1. amorphous 3:2:1 indium-gallium-zinc oxide, In atom (neighbours O at 2.15, 2.19, 2.21 and 2.24 Å; nearest metal Ga at 3.12 Å; 2.0 Å from the defect) with the most spin in its sphere at an O vacancy holding one H (charge 0; as H on metal; the missing O was bonded to 1 In, 1 Ga and 1 Zn; nearest metals Ga at 1.9 Å, In at 2.0 Å, Zn at 2.3 Å, In at 2.8 Å and Ga at 3.0 Å): r2SCAN meta-GGA (remark: not checked against measurements; a learned potential made the glass; it may ionize in a larger cell; this method's Ga and In couplings were 30 to 70% too small in two measured radicals; the isotropic part lacks core polarization; this form is never the stable one in HSE06) isotropic part of the ¹¹⁵In hyperfine tensor 4617 MHz, A_min(¹¹⁵In) (hyperfine principal value of smallest magnitude) 4544 MHz, A_mid(¹¹⁵In) (hyperfine principal value of intermediate magnitude) 4546 MHz, ¹¹⁵In hyperfine coupling tensor principal component (largest in magnitude) 4760 MHz